DFT (PBE) gives ordered SnS0.25Se0.25Te0.5 (P2/m, no. 10) ((001) plane strained biaxially by -3%) a strain-induced change in total energy of 11.89 meV per atom and an average in-plane stress (tensile positive) of -2.099 GPa.

PET-OMAD-S (machine-learned potential) predicts that GeSi2O6 (C2, no. 5) ((010) plane strained biaxially by +1.2%) has a strain-induced change in total energy of 1.172 meV per atom and an average in-plane stress (tensile positive) of 1.161 GPa.

DFT (PBE) predicts that CuAu-ordered GaP0.5As0.5 (P-4m2, no. 115) (uniaxial strain ε = -0.5% along [001]) has a strain-induced change in total energy of 0.143 meV per atom and a uniaxial stress (tension positive) of -0.408 GPa.

vdW-DF-cx gives Al2NP (R3m) (+1.2% biaxial strain in the (0001) plane) a strain-induced change in total energy of 2.872 meV per atom and an average in-plane stress (tensile positive) of 2.546 GPa.

DFT (PBEsol) gives Mg3CoF8 (Cmmm, no. 65) ((100) plane strained biaxially by +2%) (remark: doubtful) a strain-induced change in total energy of 5.825 meV per atom.

DFT (PBEsol) gives ordered Cd0.5Hg0.25Zn0.25S (P3m1, no. 156) (-3% [11-20] uniaxial strain, lateral dimensions fixed) a strain-induced change in total energy of 6.401 meV per atom and a uniaxial stress (tension positive) of -2.697 GPa.

DFT (PBEsol) predicts that ordered NbAs0.25P0.75 (C2, no. 5) (uniaxial strain ε = +1% along [010]) has a strain-induced change in total energy of 0.959 meV per atom and a uniaxial stress (tension positive) of 1.994 GPa.

SevenNet-l3i5 (machine-learned potential) predicts that Co2NiCu2Al5 (P4mm) (+1.5% biaxial strain in the (001) plane) has a strain-induced change in total energy of 1.508 meV per atom and an average in-plane stress (tensile positive) of 1.229 GPa.

DFT (PBEsol) gives low cristobalite (silicon dioxide) ((100) plane strained biaxially by +1%) a strain-induced change in total energy of -0.008 meV per atom and an average in-plane stress (tensile positive) of 0.356 GPa.

PET-OMat-S (machine-learned potential) gives Fe4Ni (Fmmm, no. 69) ((001) plane strained biaxially by -0.5%) a strain-induced change in total energy of 0.525 meV per atom and an average in-plane stress (tensile positive) of -1.477 GPa.

PET-OMat-S (machine-learned potential) predicts that ordered YNi4Ga0.5Al0.5 (Cmmm, no. 65) ((010) plane strained biaxially by +0.5%) has a strain-induced change in total energy of 0.591 meV per atom and an average in-plane stress (tensile positive) of 1.319 GPa.

MACE-MPA-0 (machine-learned potential) predicts that Al3P2As (P-3m1, no. 164) ((0001) plane strained biaxially by +3%) has a strain-induced change in total energy of 14.42 meV per atom and an average in-plane stress (tensile positive) of 4.440 GPa.

PET-OMat-S (machine-learned potential) gives Y2CoZn4Pb4 (Pmm2) (-1% biaxial strain in the (010) plane) a strain-induced change in total energy of 1.341 meV per atom and an average in-plane stress (tensile positive) of -0.975 GPa.

PET-OMat-S (machine-learned potential) predicts that FeNi5 (P-3m1, no. 164) (uniaxial strain ε = -2.4% along [0001]) has a strain-induced change in total energy of 6.594 meV per atom and a uniaxial stress (tension positive) of -8.144 GPa.

PET-OMat-S (machine-learned potential) predicts that Nb2O5 (Pmm2) (+0.8% biaxial strain in the (010) plane) has a strain-induced change in total energy of 2.332 meV per atom and an average in-plane stress (tensile positive) of 3.412 GPa.

vdW-DF2 predicts that a sheet of Mo3S5Te (biaxial strain ε∥ = +2%) has a strain-induced change in total energy of 10.03 meV per atom and a mean in-plane 2D stress (positive = tensile) of 2.361 N/m.